formula; space group; case; method; remark; result
LaHfCu2; P4/mmm, #123; with the lattice vectors of LaHfRh2; r2SCAN; -; "product of resistivity and electron mean free path in the ab plane 8.620 10⁻¹⁶ Ω m²; c-axis resistivity–mean free path product 12.92 10⁻¹⁶ Ω m²"
CsKSe; R-3m, #166; -; rMS-RPBEl; doubtful; hole conductivity effective mass (directional harmonic mean) 4.346 m_e
Sc2BN3; C2/m; -; PBEsol; -; lowest zone-center optical phonon frequency (negative if imaginary) -298.1 cm⁻¹
Be2Zn3S4Se; I-4m2, #119; -; MACE-MPA-0+D3(BJ) (machine-learned potential); without LO-TO splitting; top zone-centre optical mode 560 cm⁻¹
Y2Pt3CuAl2; P3m1, #156; -; TM; -; N(E) within ~0.2 eV of E_F 0.532 states/eV per atom
La3AlS; Pm-3m, #221; with the lattice vectors of La3ScS; M06-SX; -; calculated bandgap 0.00 eV
Zn6Te5O; Pm, #6; -; HSE06; -; "calculated minimum direct band gap 0.399 eV; hole conductivity effective mass (directional harmonic mean) 0.237 m_e"
Ta3N; P-6m2, #187; -; rMS-RPBEl; -; "N(E) within ~0.2 eV of E_F 0.725 states/eV per atom; average Fermi velocity 3.918 10⁵ m/s"
ZrNbTiN3; P-3m1, #164; -; r2SCAN+rVV10; -; mean atomic volume 10.8 Å^3/atom
HfNi2Si2; I4/mmm, #139; -; N12; -; lowest zone-center optical phonon frequency (negative if imaginary) 147.6 cm⁻¹
CaAgSeI; R-3m, #166; -; PET-OMat-S+D3(BJ) (machine-learned potential); -; "modulus of rigidity (Hill average) 13.72 GPa; Young's modulus (Voigt–Reuss–Hill average) 35.61 GPa; c11 56.51 GPa; c12 24.97 GPa; c13 16.64 GPa; c33 40.28 GPa"
TiCu2Al; Fm-3m; -0.8% biaxial strain in the (001) plane; HSE06; without LO-TO splitting; top zone-centre optical mode 297 cm⁻¹
Mg2Pb2SnS5; R3m, #160; P = 2 GPa; r2SCAN; without LO-TO splitting; top zone-centre optical mode 335 cm⁻¹
CdZn3S2Se2; Cmm2; -; HSE06; -; calculated minimum direct band gap 2.359 eV
CrIr5; Cmmm, #65; -; optB88-vdW; -; net magnetic moment μ 0.16 μ_B/atom
BaPdO3; C2/m; -; OFR2; doubtful; hole conductivity effective mass (directional harmonic mean) 2.347 m_e
BaGa2O4; P21; -; PBEsol; -; "lowest zone-center optical phonon frequency (negative if imaginary) 49.48 cm⁻¹; average ε_∞ 3.511; static refractive index n(0) averaged over directions 1.874"
NiCo2SiGe; P-6m2, #187; -; PET-OMat-S (machine-learned potential); -; "modulus of rigidity (Hill average) 66.35 GPa; Young's modulus (Voigt–Reuss–Hill average) 177.5 GPa; c11 270.1 GPa; c12 179.5 GPa; c13 109.8 GPa; c33 300.7 GPa"
PbB2SO2F2; Cm, #8; -; rVV10; -; calculated bandgap 3.00 eV
MgZr2Al; P4/mmm, #123; -; SevenNet-l3i5 (machine-learned potential); -; "modulus of rigidity (Hill average) 24.32 GPa; Young's modulus (Voigt–Reuss–Hill average) 66.41 GPa; c11 134.1 GPa; c12 62.85 GPa; c13 82.33 GPa; c33 77.44 GPa"
MoTiSiC3; P3m1, #156; -; MACE-MPA-0 (machine-learned potential); -; mean atomic volume 12.0 Å^3/atom
Zn2Ag2Al; I4/mmm; -; PBEsol; -; resistivity ρ at 300 K 5.4 μΩ cm
BaAg2VS4; I222, #23; -; HSE06; -; mean atomic volume 24.0 Å^3/atom
Mg4RhCd; P4/mmm; -; HSE06; without LO-TO splitting; top zone-centre optical mode 345 cm⁻¹
NaLiH4O2BrI; Pm; at 2 GPa; HSE06; -; calculated bandgap 5.10 eV
Ti3AuN; Pm-3m; +3% biaxial strain in the (001) plane, other dimensions held; HISS; "doubtful: the cells may be in different spin or electronic states, so their differences needn't come from the stated change; without LO-TO splitting"; top zone-centre optical mode 634 cm⁻¹
La2AuGe; Amm2, #38; -; r2SCAN; -; E_f -0.92 eV/atom
VCl2; C2/m, #12; strained +1.5% in shear between [010] and [001]; r2SCAN+D3(BJ)-ATM; -; net magnetic moment μ 0.00 μ_B/atom
Sc3InGa2N6; P3m1; on the lattice of Sc3InAl2N6; r2SCAN; -; "average distance from each atom to its closest neighbor 2.179 angstrom; average Ga-site bond length (6 nearest neighbors) 2.142 angstrom"
TaAu4; I4/mmm, #139; -; HISS; -; calculated bandgap 0.00 eV
Al2Se2S; Cm, #8; with the lattice vectors of Ga2Se2S; RS-DDH; -; calculated bandgap 3.30 eV
MnCo2Sn3; Cmmm, #65; -; r2SCAN; -; E_f -0.02 eV/atom